Simulation summary

At the r²SCAN+rVV10 level, the band of the Si-O stretch of OH bonded to Si (one mode per cell) at the reacting site after the step O-H* + Ir(EtCp)(cod) → O-Ir(cod)* + EtCpH (cod = 1,5-cyclooctadiene) on low-cristobalite SiO2(101) (single-silanol coverage: 4.9 nm⁻²) (1.6 nm² cell) (remark: not checked against measurements; the product may have lower forms) shows an infrared intensity I⊥ (per cell, field perpendicular to the surface plane) of 48 km/mol.
According to DFT (PBEsol), the band of the antisymmetric C-H stretch of CH3 bonded to C (4 modes per cell) at the reacting site before the step N-Hf(NH2)(NEtMe)2* + NH3 → N-Hf(NH2)2(NEtMe)* + HNEtMe (earlier: Hf(NEtMe)4 binds at N-H and loses NEtMe as HNEtMe, then NH3 replaces the grafted group's NEtMe with NH2, releasing HNEtMe) on (0001) surface of β-Si3N4 bearing 6.0 NH2 and 6.0 NH per square nanometer (1.5 nm² cell) (remark: not checked against measurements; rough, from few k-points) has a sum of the two in-plane components of the infrared intensity per cell of 83 km/mol.
At the DFT (PBEsol) level, the band of the bend of CH bonded to two C and Ru (mixed with the C-C stretch of CH bonded to two C and Ru; the 3rd highest in wavenumber of 5 such; 5 modes per cell) at the reacting site after the step Ru(EtCp)2 → C14H17Ru* + H* (Ru(EtCp)2 dissociates at a C-H bond of an ethyl's CH3) on bare Ir(111) surface (1.0 nm² cell) (remark: not checked against measurements; the product may have lower forms) shows an infrared intensity I⊥ (per cell, field perpendicular to the surface plane) of 2.7 km/mol.
At the r²SCAN+rVV10 level, the band of the bend of OH bonded to two Zn (one mode per cell) at the reacting site before the step O-H* + HfCl4 → O-HfCl3* + HCl on amorphous InGaZnO4 surface model (OH coverage = 6.9 nm⁻²) (1.2 nm² cell) (remark: not checked against measurements; one small patch, and a learned potential made the glass) shows an infrared intensity I⊥ (per cell, field perpendicular to the surface plane) of 1.9 km/mol.
At the DFT (PBEsol) level, the band of the twist of SiH2 bonded to Ge and Si (mixed with the rock of SiH3 bonded to Si; one mode per cell) at the reacting site after the step Si2H6(g) → Si2H5* + H* (at two bonded surface atoms (bare Si and bare Ge)) on Si(110) with adsorbed H covering the rest of the surface (1.3 nm² cell) (remark: not checked against measurements; the product may have lower forms) shows an infrared intensity I⊥ (per cell, field perpendicular to the surface plane) of 0.9 km/mol.
According to DFT (PBEsol), the band of the C-C stretch of CH3 bonded to C (mixed with the rock of CH2 bonded to C and Ru; the higher in wavenumber of 2 such; one mode per cell) at the reacting site after the step Ru(dmbd)(CO)3 → Ru(dmbd)(CO)2* + CO* (dmbd = 2,3-dimethylbutadiene) on bare Mo(110) surface (1.1 nm² cell) (remark: not checked against measurements; the product may have lower forms) has an infrared intensity I⊥ (per cell, field perpendicular to the surface plane) of 0.0 km/mol.
According to rev-vdW-DF2, the band of the Hf-O stretch of O bonded to Hf and Mo (mixed with the antisymmetric Hf-O stretch of O bonded to three Hf and Mo; Mo-O stretch of O bonded to three Hf and Mo; one mode per cell) at the reacting site before the step O-MoO2Cl* + H2O → O-MoO2(OH)* + HCl (earlier: MoO2Cl2 binds at O-H and loses Cl as HCl) on HfO2(-111) (monoclinic, hydroxylated, terminal OH 2.3/nm², bridging OH 2.3/nm²) (1.3 nm² cell) (remark: not checked against measurements; less sure, as it couples to atoms that were held) has an infrared intensity I⊥ (per cell, field perpendicular to the surface plane) of 15 km/mol.
According to rev-vdW-DF2, the band of the C-H stretch of CH3 bonded to N (the lower in wavenumber of 2 such; 2 modes per cell) at the reacting site before the step SiMe3* → SiMe2* + Me* (earlier: SiMe3(NMe2) dissociates at its bond to NMe2) on bare Ru(0001) (1.0 nm² cell) (remark: not checked against measurements) has an infrared intensity I⊥ (per cell, field perpendicular to the surface plane) of 4.5 km/mol.
At the r²SCAN+rVV10 level, the band of the Al-N stretch of NH2 bonded to Al (one mode per cell) at the reacting site after the step N-H* + Hf(NEtMe)4 → N-Hf(NEtMe)3* + HNEtMe on AlN(10-10) fully covered with Al–NH2 and N–H groups (one adsorbate per top-layer Al or N) (0.9 nm² cell) (remark: not checked against measurements; noisy force constants; the product may have lower forms) shows an infrared intensity I⊥ (per cell, field perpendicular to the surface plane) of 12 km/mol.
According to r²SCAN+rVV10, the band of the Si-H stretch of SiH2 bonded to two Ge (the higher in wavenumber of 2 such; one mode per cell) at the reacting site before the step Cl* + H* → HCl(g) (with both atoms from the first of two neighbouring top atoms that aren't dimerised (SiH-Cl and SiH-H); each site atom also has an outer H) on otherwise H-covered Ge(001)-2×1, with its top layer of Si (2.6 nm² cell) (remark: not checked against measurements) has an infrared intensity I⊥ (per cell, field perpendicular to the surface plane) of 6.1 km/mol.